First-principles data

At the DFT-r2SCAN level, an In atom (neighbours O at 2.13, 2.13, 2.17, 2.23, 2.30 and 2.51 Å; nearest metal In at 3.16 Å; 5.2 Å from the defect) at an O vacancy (charge +1; the missing O was bonded to 4 In; nearest metals In at 2.0 Å, In at 2.4 Å, In at 2.6 Å, In at 2.6 Å and Zn at 3.3 Å) in In-Ga-Zn oxide (amorphous, 5:1:3 metal atomic ratio) (remark: not checked against measurements; a learned potential made the glass; it may ionize in a larger cell; this method's Ga and In couplings were 30 to 70% too small in two measured radicals; the isotropic part lacks core polarization) shows an A_iso(¹¹⁵In) of 118 MHz, an A_min(¹¹⁵In) (hyperfine principal value of smallest magnitude) of 116 MHz, a ¹¹⁵In HFCC (intermediate-magnitude principal component) of 116 MHz and a ¹¹⁵In hyperfine interaction along the principal axis of strongest coupling of 121 MHz.
According to r²SCAN + T-matrix and Boltzmann transport, O replacing As in zinc-blende InAs (defects of charge +1 at 1 × 10²⁰ cm⁻³, no scattering by free electrons or holes) (remark: this method missed its lab check on dopants that give free carriers; the defect's scattering is probably a little low; the host's gap nearly or wholly closes in this functional; rough, as an atom is too loosely held to be harmonic) has an average phonon-defect relaxation rate 1/τ at 0.5 THz, force-constant change only of 21 ns⁻¹, an average phonon-defect relaxation rate 1/τ at 1 THz, force-constant change only of 16 ns⁻¹, an average phonon-defect relaxation rate 1/τ at 1.5 THz, force-constant change only of 37 ns⁻¹ and an average phonon-defect relaxation rate 1/τ at 2 THz, force-constant change only of 67 ns⁻¹.
At the one-shot HSE06 on r²SCAN+rVV10 orbitals and geometries level, an antipolar Pbca ZrO2 (100) slab in vacuum (6 cation layers) (indexing cell: 10.1 × 5.3 × 5.1 Å, supercell: 1×2, surfaces: bare) (remark: not checked against measurements; the k-mesh can miss a band edge) shows a depth of the bulk conduction band minimum below the mean vacuum level of the two faces of 2.95 eV.
At the RPBE + transition-state theory with r²SCAN vibrations level, Al2Ti in Cmmm (stoichiometric composition, lattice parameter a smaller than b) (remark: the same calculation in r2SCAN missed its lab check on diffusion in compounds; a lower path may exist) shows an Arrhenius activation energy of the a-axis net-transport diffusion coefficient (not the tracer one) of Ti at 300 °C of 3.46 eV, a log10 of the mass-transport (non-tracer) diffusion coefficient of Ti along the a axis in cm²/s at 100 °C of -47.2, a log10 of the mass-transport (non-tracer) diffusion coefficient of Ti along the a axis in cm²/s at 300 °C of -31.0 and a log10 of the mass-transport (non-tracer) diffusion coefficient of Ti along the a axis in cm²/s at 400 °C of -26.5.
At the DD-PBE0 on HSE06 geometries level, a defect pair of Al replacing Si and an O interstitial in β-Si3N4 (charge +1, spin 1, about C1 symmetry, nucleus: N with 2 Si at 1.77 to 1.78 Å and 1 Al at 1.88 Å, with the most spin) shows an a_iso(¹⁴N) of 11.6 MHz, a ¹⁴N dipolar HFCC A_dip (A∥ = A_iso + 2A_dip) of 16.5 MHz, a ¹⁴N nuclear quadrupole coupling constant of 3.71 MHz and a local spin population from Voronoi analysis of 0.663 electrons.
At the r²SCAN-D4//ωB97X-D3(BJ) level, the gas-phase dissociative ionization e⁻ + RuI2 → RuI + I⁺ + 2 e⁻ (remark: not checked against measurements; includes a large, rough spin-orbit shift) shows a 0 K thermochemical threshold energy of 13.37 eV.
At the HSE06 ΔSCF on r²SCAN geometries level, an O atom (of a hydroxyl; neighbours Ga at 1.83 Å (which has 4 O), Zn at 2.01 Å (4 O); H at 0.975 Å; 0.97 Å from the defect) at interstitial H (charge -1; as a hydroxyl; nearest metals Ga at 2.3 Å, Zn at 2.4 Å, In at 2.6 Å, Zn at 2.9 Å and In at 3.0 Å) in amorphous InGaZnO4 with a low mass density of 4.75 g cm⁻³ (remark: a learned potential made the glass; metals trap two of the electrons, and in HSE06 such forms are almost never as stable as charge +1; without the cell's charged background, about 0.2 eV higher per unit of positive charge) shows an O 1s chemical shift in binding energy, referenced to the average of all O sites in the defect-free film of 1.32 eV.
According to optB88-vdW//rev-vdW-DF2, splitting of CHCHCC* into co-products C2H2* and C2* on the (110) face of molybdenum (remark: not checked against measurements) has an energy of reaction with all species adsorbed separately of -1.10 eV.